DFT results

Crystal, Space group, Theory, ΔE_mix vs. P21/m LaSeO3Cl and P21/m LaSO3Cl [meV per atom]
La2SeSO6Cl2, Pm, DFT (LDA), 1.328